Computed values

1. clean Si-Co-Si trilayer-terminated CoSi2(111), surface Co atom (bonded to 7 Si, and to Al of the adsorbate; 0.6 Å below the adsorbate-free surface's top heavy atom) beside intact adsorbed Al(NMe2)3, 0.91 nm⁻² coverage: r2SCAN ΔSCF on r2SCAN+rVV10 geometries (remark: its lab check passed, but had no case like this) Co 2p3/2 chemical shift referenced to the substrate's own Co 2p3/2 line 0.03 eV, initial-state component of the Co 2p3/2 binding energy shift with respect to the substrate line 0.06 eV, final-state component of the Co 2p3/2 CLS (referenced to the substrate line) -0.03 eV
2. wurtzite AlN in P63mc, Ir on Al's site, net spin 2 μB at charge 0 and 3 μB at charge -1: r²SCAN mass-weighted displacement ΔQ between charge states 0 and -1 4.74 amu^½ Å, maximum ionic displacement between the 0 and -1 charge states 0.33 angstrom
3. TiF4* + H* → TiF3* + HF* step on Si-terminated TiSi2(111) in the C54 structure at 17.6 nm⁻² H precoverage, in-plane cell area 1.36 nm²: harmonic transition-state theory on optB88-vdW//rev-vdW-DF2 (remark: the same calculation in rev-vdW-DF2 missed its lab check on clean surfaces' barriers; the surface itself rearranges; the layer has a lower arrangement that the search missed; the barrier may be too high, as the path starts above the reactants' lowest state; the layer rearranges into a higher form than its reference, and a lower one may exist; the search may have missed a lower arrangement of the layer; may include a further rebuilding of the surface; a lower path, on which other bonds change too, may exist; the barrier may be too low, as DFT didn't follow the whole path; may be too fast, as any rise to the separated fragments isn't counted) log₁₀(k_1/s⁻¹), forward step, per site with θ = 1 for each adsorbed reactant, T = 200 °C -19.5, log₁₀(k_1/s⁻¹), forward step, per site with θ = 1 for each adsorbed reactant, T = 300 °C -14.0, log₁₀(k_1/s⁻¹), forward step, per site with θ = 1 for each adsorbed reactant, T = 400 °C -10.2
4. β-Si3N4(0001) with NH2 and NH coverages of 6.0 and 6.0 nm⁻², band of the C-H stretch of CH3 bonded to N (mixed with the symmetric C-H stretch of CH3 bonded to N; the lower in wavenumber of 2 such; one mode per cell) at the reacting site before the step N-Hf(NH2)(NMe2)2* + NH3 → N-Hf(NH2)2(NMe2)* + HNMe2 (earlier: Hf(NMe2)4 binds at N-H and loses NMe2 as HNMe2, then NH3 replaces the grafted group's NMe2 with NH2, releasing HNMe2), in-plane cell area of 1.5 nm²: r2SCAN+rVV10 mean length of the bonds involved in the stretch 1.105 angstrom, longitudinal interatomic force constant (Cartesian IFC) of the bond 26.1 eV/Å², proportion of the band due to the named motion 72 %
5. a-InZnO (In:Zn = 1:3), O atom (bonded to 2 In and 2 Zn; to 3 In and 1 Zn without the defect; 3.83 Å from the defect) at an O vacancy holding one H (charge -1; as H on metal; the missing O was bonded to 2 In and 1 Zn; nearest metals Zn at 1.9 Å, In at 2.1 Å, In at 2.2 Å, Zn at 2.6 Å and Zn at 2.9 Å): r²SCAN (remark: not checked against measurements; a learned potential made the glass; it may ionize in a larger cell; metals trap two of the electrons, and in HSE06 such forms are almost never as stable as charge +1; without the cell's charged background, about 0.2 eV higher per unit of positive charge; with the core hole its sign may differ) initial-state O 1s core-level shift (CLS) from the mean O binding energy in the defect-free film -0.55 eV, initial-state O 1s core-level binding energy shift relative to the same atom in the defect-free structure -0.30 eV
6. NH3(a) → NH2(a) + H(a) on the Ir(100) facet: harmonic transition-state theory on r2SCAN+rVV10//rev-vdW-DF2 (remark: the same calculation in rev-vdW-DF2 missed its lab check on barriers) log10 of the rate constant of the forward reaction in s⁻¹ at 200 °C 2.5, log10 of the rate constant of the forward reaction in s⁻¹ at 300 °C 4.2, log10 of the rate constant of the forward reaction in s⁻¹ at 400 °C 5.3, 300 °C reverse rate constant per site at unit coverages, log10(k/s⁻¹) 0.3, log10 of the reactive sticking probability at 300 °C 0.0
7. low quartz (silica), Cu–Ga complex (Cu_i–Ga_Si), charge +1, spin 1/2, about C1 symmetry, nucleus: O with 1 Si at 1.64 Å, 1 Cu at 1.85 Å and 1 Ga at 1.91 Å, 1.85 Å from the atom with the most spin: HSE06 principal component of A(¹⁷O) with the smallest absolute value -19.4 MHz, ¹⁷O principal hyperfine coupling constant (middle by magnitude) -19.6 MHz, principal component of A(¹⁷O) with the largest absolute value -60.8 MHz, core spin-polarisation contribution to A_iso(¹⁷O) 10.1 MHz
8. a-GaZnO (Ga:Zn = 1:5), Zn atom (bonded to 4 O; 3.44 Å from the defect) at an O vacancy holding two H (charge +2; as one H on metal and a hydroxyl; the missing O was bonded to 1 Ga and 3 Zn; nearest metals Ga at 1.7 Å, Zn at 2.1 Å, Zn at 2.1 Å, Zn at 2.3 Å and Zn at 3.4 Å): r²SCAN (remark: such values missed their lab check; a learned potential made the glass; the sign means little, as η is near 1) QCC C_Q for Zn-67 -14.5 MHz, quadrupole asymmetry parameter η 0.97